r2SCAN+U gives Cs₂InPu₃O₁₂ (C2/m) a mean atomic volume of 18.3 Å³ per atom.
r2SCAN meta-GGA gives Y₂CuGa₁₂ (P4/nbm) a mean atomic volume of 18.3 Å³ per atom.